We ran PBEsol on substitutional P on the N site (4-fold site) in La2O3-type U2N3 (substitution level 1/18) and found that its a-axis length is 3.712 Å, its c-axis lattice parameter is 5.662 Å, its average of the 4 shortest interatomic distances from the doping site is 2.484 Å and its ΔV_atom/V_atom is 2.800 %.
We ran HSE03 on the (10-10) surface of hexagonal Pd6Ge2As (space group P-62m) (d_slab = 11.9 Å) and found that its work function is 4.65 eV.
When neutral antisite Pd on the Te sublattice in orthorhombic Cs2PdSeTe (space group Imm2) (35-atom cell, μ_i = μ_i(pure element)) is calculated with N12 (remark: doubtful: it includes the strain energy of another functional's geometry), the energy of formation is 2.41 eV.
When TiNb3C3 (space group R3m) is calculated with PBEsol, the density of states within about 0.2 eV of the Fermi energy is 0.514 states/eV per atom.
When substitutional As on the N site in rhombohedral Ba6PdN (barium palladium nitride) (space group R-3) (substitution level 1/4) is calculated with HSE06, the density of states within about 0.4 eV of the Fermi energy is 0.816 states/eV per atom.
We ran rev-vdW-DF2 on rhombohedral TaSe2H (space group R3m) (remark: without LO-TO splitting) and found that its highest phonon wavenumber at q = 0 (without LO–TO splitting) is 1274 cm^-1.
When Ba2Hf2ZrO8 (space group C2/m) is calculated with DSH, the theoretical E_g is 7.04 eV.
When the (110) surface of CoNiCuAl3 (space group P4mm) (8.1 Å film) is calculated with SOGGA, the net magnetization is 0.03 μ_B/atom.
We ran PBEsol on substitutional Pd in fcc Ru (substitution level 1/27) and found that its substitutional energy is 0.19 eV.
When a neutral Ge vacancy in Fe4CoGe2 (space group R-3m) (28-atom cell) is calculated with HSEsol (remark: doubtful), the net spin magnetization integrated over the cell is 52.3 μ_B.
We ran r2SCAN on substitutional Ti on the Sr site in tetragonal perovskite SrHfO3 (substitution level 1/8) and found that its net spin magnetization integrated over the cell is 2.002 μ_B and its maximum spin magnetic moment on a single atom is 1.651 μ_B.
When monoclinic La5TlSe3S (space group Cm) is calculated with SOGGA, the density of states within about 0.4 eV of the Fermi energy is 0.496 states/eV per atom and the E_mix (ref. La5TlSe4 and La5TlS4, both I4/m) is 4.191 meV per atom.
We ran HSE06 on triclinic Ni12P5 (nickel phosphide) (space group P-1) and found that its density of states within about 0.4 eV of the Fermi energy is 0.370 states/eV per atom.
We ran LDA on Ni substituting for Zn in Mg2LaZn3 (space group P6/mmm) (1 in 18) (remark: doubtful: it includes the strain energy of another functional's geometry) and found that its substitutional energy is 0.38 eV.
When the (110) surface of tetragonal BaInP (barium indium phosphide) (space group P4/nmm) (d_slab = 9.6 Å) is calculated with GAM, the work function is 3.40 eV.
When the (010) surface of monoclinic AgZnInTe3 (silver zinc indium telluride) (space group Cm) (d_slab = 4.5 Å) is calculated with HSE06, the surface energy γ is 0.19 J m⁻².
We ran vdW-DF2 on the (100) surface of tetragonal ScMnGe (scandium manganese germanide) (space group P4/nmm) (d_slab = 9.5 Å) (remark: doubtful: it includes the strain energy of another functional's geometry) and found that its surface energy γ is 1.46 J m⁻².
When substitutional Gd on the Nb site (site 2 of 2) in triclinic BiNbO4 (substitution level 1/4) is calculated with r2SCAN, the substitutional energy is 1.75 eV.
When the (100) surface of tetragonal RaBe2P2 (radium beryllium phosphide) (space group I4/mmm) (d_slab = 5.6 Å) is calculated with HISS, the electron affinity is 3.60 eV.
We ran BEEF-vdW on the (001) surface of tetragonal intermetallic YCu4 (space group I4/mmm) (d_slab = 6.7 Å) (remark: doubtful: it includes the strain energy of another functional's geometry) and found that its surface energy γ is 1.16 J m⁻².
We ran HISS on a neutral Ag vacancy defect (site 1 of 5) in tetragonal intermetallic Ag12CuIn3 (space group P4/mmm) (32 atoms per supercell) and found that its density of states within about 0.4 eV of the Fermi energy is 0.265 states/eV per atom.
When substitutional Te on the Sb site (next to 5 In and 1 Sb) in monoclinic In3AsSb2 (space group Cm) (substitution level 1/8) is calculated with PBEsol (remark: doubtful), the substitutional energy is -0.39 eV.
When orthorhombic intermetallic MnPt4Co3Ni (space group Imm2) is calculated with SevenNet-0 (machine-learned potential), the E_f is -0.10 eV per atom.
We ran r2SCAN on the (11-20) surface of V6Mo (space group R-3) (16.7 Å film) and found that its surface energy γ is 3.08 J m⁻².